Formula; Space group; System; Functional; Remark; Hole effective mass (harmonic mean over directions) [m0]
CaSrTi2O6; P4mm; -; DFT (PBEsol); doubtful; 1.335
NaAuC2N2; R-3; at 10 GPa; r²SCAN+rVV10; doubtful: the gap is so narrow that the bands may be inverted; 0.061